DFT results

Ba2As3P3 (Cm)
functional: RPA@r2SCAN
BaP3–BaAs3 mixing energy (C2/m endmembers as reference): 30.45 meV per atom